full-Heusler MnCo2Al, (110)-oriented surface, 8.0-Å-thick slab / HSE06 hybrid DFT / magnetic moment: 1.60 μ_B/atom
Cu2FeSnS4 in #111 / DFT (PBEsol) / magnetic moment: 0.48 μ_B/atom